Simulation summary

DFT (r2SCAN) gives an O atom (bonded to 2 In and 1 Ga; 3.66 Å from the defect) at an O vacancy holding two H (charge +2; as one H on metal and a hydroxyl; the missing O was bonded to 2 Ga and 1 Zn; nearest metals Ga at 1.9 Å, Ga at 1.9 Å, Zn at 2.6 Å, In at 3.6 Å and Ga at 3.8 Å) in reduced-density amorphous InGaZnO4 (ρ = 5.24 g cm⁻³) (remark: such values missed their lab check; a learned potential made the glass) an electric quadrupole coupling constant C_Q of the O-17 nucleus of 5.50 MHz and an electric field gradient asymmetry parameter of 0.52.

LAK on r2SCAN geometries predicts that an O atom (neighbours In at 2.03 Å (which has 5 O), In at 2.04 Å (4 O), In at 2.15 Å (6 O); 2.81 Å from the defect) at an O vacancy holding one H (charge -1; as H on metal; the missing O was bonded to 3 In and 1 Ga; nearest metals Ga at 1.7 Å, In at 2.4 Å, In at 2.6 Å, In at 2.9 Å and In at 3.4 Å) in amorphous oxide with a metal composition of In:Ga:Zn = 3:1:1 (remark: such values missed their lab check; a learned potential made the glass; it may ionize in a larger cell; metals trap two of the electrons, and in HSE06 such forms are almost never as stable as charge +1; includes a lasting rearrangement of the glass; the sign means little, as η is near 1) has an electric quadrupole coupling constant C_Q of the O-17 nucleus of -2.95 MHz and an electric field gradient asymmetry parameter of 0.85.